Calculated properties

DFT (LDA) gives the (100) face of rutile HfO2 (d_slab = 7.2 Å) an ionization energy of 7.9 eV. PET-MAD-S 1.6 (machine-learned potential) predicts that Y2ScGaAlN5 (Cm) has a formation energy of -1.4 eV atom⁻¹. DFT-PBE gives Nb6PbSn (Pm-3, #200) an a-axis lattice constant of 5.341 Å. PBE+D4 predicts that the (11-20) face of ordered K0.5Na0.5I (R-3m, #166) (d_slab = 7.1 Å) has an E_vac − E_CBM of 2.0 eV.